{"formula": "CaRh4B4", "sg": "P4_2/n", "xc": "DFT-r2SCAN", "states at the Fermi level [per eV per atom]": 0.38}